{"compound": "low quartz (silicon dioxide)", "system": "Cu_i–B_Si pair, charge +1, spin 1/2, about C1 symmetry, nucleus: O with 2 Si at 1.68 to 1.69 Å and 1 Cu at 1.93 Å, 1.93 Å from the atom with the most spin", "method": "hybrid DFT (HSE06)", "isotropic hyperfine interaction with the oxygen-17 nucleus [MHz]": -15.6, "axial component of the ¹⁷O hyperfine tensor, (A∥ − A_iso)/2 [MHz]": -6.29, "CQ(¹⁷O) [MHz]": 5.15, "nuclear quadrupole coupling asymmetry η": 0.60, "spin density integrated over the atom's Voronoi cell [electrons]": 0.030, "l = 0 projected spin population in the atom's PAW sphere [electrons]": 0.002}
{"compound": "corundum (aluminium oxide)", "system": "V_Al, charge +3, spin 2, about C1 symmetry, nucleus: O with 4 Al at 1.86 to 1.97 Å, 2.33 Å from the atom with the most spin", "method": "r²SCAN on HSE06 geometries", "remark": "a lower, rearranged state exists; the state is in doubt; the ground state is unsure; in a test radical the isotropic part was over 25% off the all-electron value", "isotropic hyperfine interaction with the oxygen-17 nucleus [MHz]": -6.36, "axial component of the ¹⁷O hyperfine tensor, (A∥ − A_iso)/2 [MHz]": -5.01}
{"compound": "monoclinic hafnium dioxide", "space_group": "P21/c, monoclinic", "system": "P_O, charge 0, spin 1/2, on the O site with 3 Hf at a mean 2.08 Å, about C1 symmetry, nucleus: O with 3 Hf at 2.02 to 2.25 Å, 2.63 Å from the atom with the most spin", "method": "PBEsol on HSE06 geometries", "remark": "this charge is never the stable one", "isotropic hyperfine interaction with the oxygen-17 nucleus [MHz]": -12.6, "axial component of the ¹⁷O hyperfine tensor, (A∥ − A_iso)/2 [MHz]": -10.6, "CQ(¹⁷O) [MHz]": 0.39, "spin density integrated over the atom's Voronoi cell [electrons]": 0.070}